We ran DFT-HSE06 on O_i near the SiO2/Si3N4 interface (z = 1.4 Å into a-Si3N4 (z = 0 at interface 2), nearest bonded atoms 2 Si at q = +2 and 2 Si at q = -2) (remark: one site in one model; shallow levels aren't counted; includes a wider rearrangement of the stack; the defect moves or rebonds away from this site; its depth differs with its charge) and found that its equilibrium trap charge state with EF at Ev of a-Si3N4 is 2 e and its equilibrium charge state at EF = EC in a-Si3N4 is -2 e.